First-principles data

HSE06 gives a Ru-on-Ti substitution in antiferrodistortive strontium titanium oxide (charge 0, spin 1, about C1 symmetry, nucleus: Ru with 6 O at 1.90 to 2.01 Å, part of the defect and with the most spin) (remark: transition-metal guests' couplings missed their lab check; some of the distortion may be the host's own; the orbital term is left out, and may be large) a principal ¹⁰¹Ru hyperfine value (smallest in size) of 36.9 MHz, a principal ¹⁰¹Ru hyperfine value (middle in size) of 90.5 MHz, a principal ¹⁰¹Ru hyperfine value (largest in size) of 90.5 MHz and a core-polarization part of the isotropic ¹⁰¹Ru hyperfine coupling of 20.6 MHz.